Q: What does r2SCAN+rVV10 give for the band of the Al-N stretch of NH2 bonded to Al (mixed with the motion of the slab's own bonds; 2 modes per cell) at the reacting site before the step N-H* + HfCl4 → N-HfCl3* + HCl on (10-10) face of AlN whose topmost Al atoms each carry one NH2 and whose topmost N atoms each carry one H (0.9 nm² cell)?
A: The mean length of the stretching bonds is 1.829 Å, the Cartesian force constant between the bond's two atoms (along the bond) is 15.4 eV/Å² and the share of the named motion in the band is 65 %.

Task: estimate the r2SCAN+rVV10//rev-vdW-DF2 result for the bond scission of adsorbed CH2CCH2 that gives CH2CCH* and H* on iridium (211) (remark: not checked against measurements).
Answer: reaction energy (each species adsorbed separately) -0.69 eV